DFT results

At the PET-OMat-S (machine-learned potential) level, Sc3Sb2Se [P-3m1] shows a VRH shear modulus G of 35.36 GPa, a Young's modulus (Voigt–Reuss–Hill average) of 90.40 GPa, a C11 of 109.7 GPa, a C12 of 39.40 GPa, a C13 of 53.00 GPa and a C33 of 101.0 GPa.
At the PET-MAD-S 1.6 (machine-learned potential) level, orthorhombic ZnCdCa₂Se₄ [Amm2, orthorhombic] shows a VRH shear modulus G of 9.80 GPa, a Young's modulus (Voigt–Reuss–Hill average) of 27.30 GPa, a Poisson's ratio from the Hill-averaged bulk and shear moduli of 0.393, an isotropic aggregate VP of 3.756 km s⁻¹, a polycrystalline transverse sound velocity of 1.577 km s⁻¹ and a θD from elastic constants of 170.5 K.
According to DFT (PBEsol), cubic silver orthothiophosphate [P4̄3m, cubic] has a VRH shear modulus G of 14.61 GPa, a Young's modulus (Voigt–Reuss–Hill average) of 40.81 GPa, a C11 of 78.98 GPa, a C12 of 59.02 GPa, a C44 of 18.87 GPa and a Poisson's ratio from the Hill-averaged bulk and shear moduli of 0.396.
According to DFT (PBEsol), Y2Sc2AlN5 [Immm] has a VRH shear modulus G of 124.2 GPa, a Young's modulus (Voigt–Reuss–Hill average) of 305.7 GPa, a Poisson's ratio from the Hill-averaged bulk and shear moduli of 0.231, an isotropic aggregate VP of 8.407 km s⁻¹ and a polycrystalline transverse sound velocity of 4.972 km s⁻¹.
According to DFT (r2SCAN), tetragonal Co₃MnRh₂Ti₆ [I4mm, tetragonal] (remark: doubtful) has a VRH shear modulus G of 82.92 GPa, a Young's modulus (Voigt–Reuss–Hill average) of 215.8 GPa, a highest Γ-point phonon frequency of the simulation cell of 315.3 1/cm, an excess enthalpy over a mechanical mixture of P4/mmm Ti₃RhCo₂ and P4/mmm Ti₃RhMn₂ of -5.737 meV per atom, a Poisson's ratio from the Hill-averaged bulk and shear moduli of 0.301 and an isotropic aggregate VP of 6.312 km s⁻¹.
According to DFT (PBEsol), orthorhombic AlGa₂ScN₄ [Cmmm, orthorhombic] has a VRH shear modulus G of 151.1 GPa, a Young's modulus (Voigt–Reuss–Hill average) of 372.0 GPa, a Poisson's ratio from the Hill-averaged bulk and shear moduli of 0.231, an isotropic aggregate VP of 8.634 km s⁻¹ and a polycrystalline transverse sound velocity of 5.109 km s⁻¹.
At the PET-MAD-S 1.6 (machine-learned potential) level, orthorhombic Pt₄MoTa [Pmmm, orthorhombic] shows a VRH shear modulus G of 118.9 GPa, a Young's modulus (Voigt–Reuss–Hill average) of 304.7 GPa, a Poisson's ratio from the Hill-averaged bulk and shear moduli of 0.281, an isotropic aggregate VP of 4.547 km s⁻¹, a polycrystalline transverse sound velocity of 2.509 km s⁻¹ and a θD from elastic constants of 333.9 K.
At the Stillinger-Weber (force field) level, Cd4Hg4S7Se [P3m1] shows a VRH shear modulus G of 31.06 GPa, a Young's modulus (Voigt–Reuss–Hill average) of 80.14 GPa, a C11 of 107.3 GPa, a C12 of 43.59 GPa, a C13 of 39.63 GPa and a C33 of 112.2 GPa.
According to SevenNet-l3i5 (machine-learned potential), tetragonal CuBaTe₂ [I4̄m2, tetragonal] has a VRH shear modulus G of 17.79 GPa, a Young's modulus (Voigt–Reuss–Hill average) of 47.24 GPa, a C11 of 75.45 GPa, a C12 of 25.76 GPa, a C13 of 35.81 GPa and a C33 of 66.10 GPa.
At the PET-OMat-S+D3(BJ) (machine-learned potential) level, Zn3S2Te [P3m1] shows a VRH shear modulus G of 27.23 GPa, a Young's modulus (Voigt–Reuss–Hill average) of 71.29 GPa, a C11 of 104.7 GPa, a C12 of 39.46 GPa, a C13 of 37.67 GPa and a C33 of 121.8 GPa.
At the MACE-MPA-0 (machine-learned potential) level, NiMoF6 [R-3] shows a VRH shear modulus G of 24.79 GPa, a Young's modulus (Voigt–Reuss–Hill average) of 56.12 GPa, a C11 of 52.03 GPa, a C12 of -5.96 GPa, a C13 of 20.20 GPa and a C33 of 78.00 GPa.
According to MACE-MPA-0 (machine-learned potential), Pd2Mg3 [P-3m1] has a VRH shear modulus G of 28.62 GPa, a Young's modulus (Voigt–Reuss–Hill average) of 74.45 GPa, a C11 of 97.47 GPa, a C12 of 46.36 GPa, a C13 of 39.73 GPa and a C33 of 114.5 GPa.
According to PET-OMat-S (machine-learned potential), tetragonal SnPt₂Co [P4/mmm, tetragonal] (remark: not the ground state) has a VRH shear modulus G of 70.30 GPa, a Young's modulus (Voigt–Reuss–Hill average) of 184.7 GPa, a C11 of 226.7 GPa, a C12 of 139.8 GPa, a C13 of 120.6 GPa and a C33 of 271.3 GPa.
According to DFT-LDA, orthorhombic CdCu₂SiSe₂Te₂ [Fmm2, orthorhombic] has a VRH shear modulus G of 25.61 GPa, a Young's modulus (Voigt–Reuss–Hill average) of 68.24 GPa, a Poisson's ratio from the Hill-averaged bulk and shear moduli of 0.333, an isotropic aggregate VP of 4.142 km s⁻¹ and a polycrystalline transverse sound velocity of 2.075 km s⁻¹.
According to DFT (PBEsol), tetragonal BiBa₂K₂Sb [P4̄m2, tetragonal] (1:1 superlattice) has a VRH shear modulus G of 9.35 GPa, a Young's modulus (Voigt–Reuss–Hill average) of 24.25 GPa, a Poisson's ratio from the Hill-averaged bulk and shear moduli of 0.296, an isotropic aggregate VP of 2.800 km s⁻¹, a polycrystalline transverse sound velocity of 1.507 km s⁻¹ and a θD from elastic constants of 139.9 K.
According to MACE-MPA-0 (machine-learned potential), triclinic CuY₃O₆ [P1̄, triclinic] has a VRH shear modulus G of 55.72 GPa, a Young's modulus (Voigt–Reuss–Hill average) of 147.9 GPa, a Poisson's ratio from the Hill-averaged bulk and shear moduli of 0.327, an isotropic aggregate VP of 6.399 km s⁻¹, a polycrystalline transverse sound velocity of 3.243 km s⁻¹ and a θD from elastic constants of 456.1 K.
According to DFT (PBEsol), cubic VRhBa₂O₆ [Fm3̄m, cubic] has a VRH shear modulus G of 92.63 GPa, a Young's modulus (Voigt–Reuss–Hill average) of 238.1 GPa, a C11 of 295.9 GPa, a C12 of 128.8 GPa and a C44 of 99.27 GPa.
At the MACE-MPA-0 (machine-learned potential) level, tetragonal NbTiSi [I4mm, tetragonal] shows a VRH shear modulus G of 63.48 GPa, a Young's modulus (Voigt–Reuss–Hill average) of 166.9 GPa, a Poisson's ratio from the Hill-averaged bulk and shear moduli of 0.315, an isotropic aggregate VP of 6.331 km s⁻¹, a polycrystalline transverse sound velocity of 3.291 km s⁻¹ and a θD from elastic constants of 435.6 K.
According to DFT (PBEsol), SnCSi6 [P-42m] has a VRH shear modulus G of 45.12 GPa, a Young's modulus (Voigt–Reuss–Hill average) of 117.0 GPa, a C11 of 147.5 GPa, a C12 of 77.28 GPa, a C13 of 70.83 GPa and a C33 of 134.3 GPa.
At the MACE-MPA-0 (machine-learned potential) level, orthorhombic PbMn₂BaGe [Cmcm, orthorhombic] (remark: not the ground state) shows a VRH shear modulus G of 23.69 GPa, a Young's modulus (Voigt–Reuss–Hill average) of 60.06 GPa, a highest Γ-point phonon frequency of the simulation cell of 211.8 1/cm, a Poisson's ratio from the Hill-averaged bulk and shear moduli of 0.268, an isotropic aggregate VP of 3.244 km s⁻¹ and a polycrystalline transverse sound velocity of 1.827 km s⁻¹.
At the Stillinger-Weber (force field) level, Hg7Se2Te5 [R3m] shows a VRH shear modulus G of 15.35 GPa, a Young's modulus (Voigt–Reuss–Hill average) of 41.33 GPa, a C11 of 67.32 GPa, a C12 of 34.79 GPa, a C13 of 32.09 GPa and a C33 of 69.48 GPa.
According to MACE-MPA-0 (machine-learned potential), tetragonal ordered Hf₁.₅Ti₀.₅Pd [P4mm, tetragonal] has a VRH shear modulus G of 51.02 GPa, a Young's modulus (Voigt–Reuss–Hill average) of 136.6 GPa, a C11 of 207.2 GPa, a C12 of 85.11 GPa, a C13 of 126.3 GPa and a C33 of 180.5 GPa.
At the PET-OMAD-S (machine-learned potential) level, PbHfO3 [R3c] shows a VRH shear modulus G of 61.11 GPa, a Young's modulus (Voigt–Reuss–Hill average) of 157.0 GPa, a C11 of 229.4 GPa, a C12 of 104.9 GPa, a C13 of 66.72 GPa and a C33 of 176.9 GPa.
According to PET-MAD-S 1.6 (machine-learned potential), MgSnCl6 [R-3] has a VRH shear modulus G of 22.82 GPa, a Young's modulus (Voigt–Reuss–Hill average) of 55.01 GPa, a C11 of 55.10 GPa, a C12 of 10.61 GPa, a C13 of 21.07 GPa and a C33 of 69.57 GPa.